Q: What does r²SCAN give for SrRu2SiP (space group I4mm, tetragonal)?
A: The average volume per atom is 18.1 Å^3/atom.

Task: estimate the GGA-PBEsol result for Mn3Ir (space group Pm-3n, cubic) (remark: not the ground state).
Answer: average volume per atom 11.7 Å^3/atom

Task: estimate the HSE result for Pb2FeTaO6 (space group Pmm2, orthorhombic) (+1% axial strain in the [001] direction) (remark: not the ground state).
Answer: calculated band gap E_g 2.24 eV

Task: estimate the LDA result for C51H33Cl3O4S4 (space group P1, triclinic).
Answer: calculated lowest direct bandgap 2.429 eV

Task: estimate the PET-MAD-S 1.6 (machine-learned potential) result for KInSe (space group P2_1/m, monoclinic) (lattice parameters set to KInPo values).
Answer: bulk elastic modulus 4 GPa

Task: estimate the r²SCAN+rVV10 result for V6MnCo (space group Amm2, orthorhombic).
Answer: E_form -0.09 eV per atom

Q: What does r²SCAN give for TlIH6 (space group R-3m)?
A: The average volume per atom is 12.5 Å^3/atom.

Q: What does GGA-PBEsol give for Mo4AlRuN2 (space group P-6m2) (-1.5% uniaxial strain along [11-20], other dimensions held)?
A: The density of electronic states g(E) within roughly 0.2 eV on either side of the Fermi level is 0.616 states/eV per atom, the energy difference ΔE with respect to the unstrained lattice is 3.421 meV atom⁻¹ and the σ (uniaxial, tension positive) is -5.949 GPa.

Q: What does LDA give for In2Ga2Te3S (space group Fmm2, orthorhombic)?
A: The calculated band gap E_g is 0.00 eV.

Q: What does SevenNet-l3i5 (machine-learned potential) give for CoPd2NiSi4 (space group Pm, monoclinic)?
A: The E_form is -0.50 eV per atom.

Q: What does GGA-PBEsol give for TlCoCl3 (space group P6_3/mmc, hexagonal) (spiral order, spins rotating in 90° steps)?
A: The largest local magnetic moment (spin contribution) is 2.346 Bohr magnetons and the total energy relative to the calculation initialised with parallel magnetic moments is 46.82 meV per Co atom.

Q: What does GGA-PBEsol give for La2NiVO6 (space group R-3)?
A: The total magnetic moment per atom is 0.10 μB/atom.

Task: estimate the GGA-PBEsol result for 10H-ZnS ([11-20], [1-100] shear strain component = +1.5%).
Answer: harmonic mean of the directional hole effective masses 0.433 m_e, energy difference ΔE with respect to the unstrained lattice 0.467 meV atom⁻¹ and shear stress 0.536 GPa
When unstrained ZnS (phase not stated) is measured, the hole mass is 0.59 m_e.

Task: estimate the r²SCAN result for SnCl3Br (space group Pmn21) (at 0.5 GPa).
Answer: CBM effective mass 0.85 m_e

Task: estimate the GGA-PBEsol result for Cd2CoSn (space group P6_3/mmc, hexagonal).
Answer: E_form 0.04 eV per atom

Task: estimate the r²SCAN result for NbMo7 (space group P4/mmm, tetragonal) ([100], [001] shear strain component = +3.6%).
Answer: average nearest-neighbor distance 2.696 Å, distance from niobium to the closest atom in its first coordination shell 2.708 Å and longest Nb bond length in the first coordination shell 2.803 Å